Simulation summary

Q: What does revTPSS give for CoFeSi2 (space group #4)?
A: The energy of formation is -0.7 eV/atom.

Task: estimate the r2SCAN result for DyVO4 (space group I41/amd).
Answer: energy of formation -3.3 eV/atom

Q: What does r2SCAN give for BaCaMg2Nb2N6 (space group Pmmn)?
A: The energy of formation is -1.2 eV/atom.

Q: What does r2SCAN+rVV10 give for ThCaBr6 (space group #51)?
A: The energy of formation is -2.1 eV/atom.

Q: What does r2SCAN give for ScNiB3 (space group Cmcm)?
A: The energy of formation is -0.6 eV/atom.

Task: estimate the r2SCAN result for VGd2O2Se2 (space group #166).
Answer: energy of formation -2.7 eV/atom

Task: estimate the r2SCAN result for Ba4Al6O13 (space group R32).
Answer: energy of formation -3.3 eV/atom

Task: estimate the r2SCAN result for AlAuZn2Te4 (space group #121).
Answer: energy of formation -0.5 eV/atom

Q: What does r2SCAN+rVV10 give for β1-ZnPd?
A: The energy of formation is -0.6 eV/atom.

Q: What does r2SCAN give for V24Sc6C25 (space group #1)?
A: The energy of formation is -0.7 eV/atom.

Task: estimate the r2SCAN+rVV10 result for Sn2Cu4I (space group #166).
Answer: energy of formation 0.1 eV/atom

Task: estimate the r2SCAN result for AlCo2La2 (space group #15).
Answer: energy of formation -0.1 eV/atom

Q: What does r2SCAN give for Ga2Ni3Si3 (space group #166)?
A: The energy of formation is -0.4 eV/atom.

Task: estimate the r2SCAN result for LuNiAg (space group Cmcm).
Answer: energy of formation -0.4 eV/atom

In the lab, SrCN2 (phase not stated) shows a formation enthalpy of -72.5 kcal/mol (298 K).
Q: What does HSEsol give for SrCN2 (space group #140)?
A: The energy of formation is -0.9 eV/atom.

Task: estimate the r2SCAN result for Hf4TaIr2Cu3Al2Sn3 (space group C2).
Answer: energy of formation -0.5 eV/atom

Q: What does r2SCAN give for BiSbO4 (space group #52)?
A: The energy of formation is -1.5 eV/atom.

Task: estimate the r2SCAN result for InZnNaSeS2 (space group #160).
Answer: energy of formation -1.0 eV/atom

Q: What does r2SCAN+rVV10 give for Ba2SnP2Te (space group Pnma)?
A: The energy of formation is -1.1 eV/atom.

Task: estimate the r2SCAN result for Na3Al2P3O12 (space group #230).
Answer: energy of formation -2.7 eV/atom

Q: What does r2SCAN give for Ni2CoSc2Si (space group #63)?
A: The energy of formation is -0.7 eV/atom.

Q: What does r2SCAN+rVV10 give for HfCdY2Rb4O8 (space group #149)?
A: The energy of formation is -2.7 eV/atom.

Task: estimate the r2SCAN+rVV10 result for LiNaGe (space group #166).
Answer: energy of formation -0.3 eV/atom

Q: What does r2SCAN give for InCdAu13Ni2Mg (space group #143)?
A: The energy of formation is -0.1 eV/atom.